First-principles data

* tetragonal caesium tetrafluoroargentate(III) (CsAgF4) (I4/mcm): r2SCAN meta-GGA formation energy -1.91 eV/atom